Simulation summary

random fcc Cu0.917Ag0.083 alloy sheared on (111) by half of 1/6[11-2], neglecting segregation by DFT (r2SCAN) (remark: rough) → expansion normal to the fault 0.06 Å
W (space group Im-3m), coherent twin boundary on (112), under 2% tensile biaxial strain in the plane by DFT (r2SCAN) (remark: rough) → expansion normal to the fault 0.09 Å